## clean Mo(110) surface, reaction MoF6 → MoF4* + F* + F* at a full inhibitor layer of acetylacetone (enol) (bound by Hacac → C5H7O2* + ½ H2; 3.3 per nm²), supercell area of 1.54 nm²
r2SCAN+rVV10 results
remark: the inhibitors move aside, over an unknown barrier
reacting Mo-F distance at the transition state (shortest of 3): 2.04 Å
reacting Mo-F distance at the transition state (longest of 3): 3.19 Å
reacting Mo-Mo distance at the transition state: 3.52 Å